First-principles data

Formula & Symmetry & System & Method & Result \\
\hline
rhombohedral Bi$_2$Te$_2$S & R-3m & - & r²SCAN's bands fitted to HSE06's (with spin-orbit coupling) & E$_g$ used (HSE06+SOC) 0.42 eV \\
B27-TiB & - & (210) facet & DFT (r2SCAN) & electron work function 4.2 eV \\